Compound	Symmetry	Method	Calculated lowest direct band-gap energy E_dir [eV]
trigonal Sc₂Al₃BN₆	P3m1, trigonal	PBE	2.488